We ran r2SCAN meta-GGA on Rb2Zn(N3)4 (space group Pca21) and found that its r2SCAN-calculated gap in the absence of spin-orbit effects is 4.30 eV.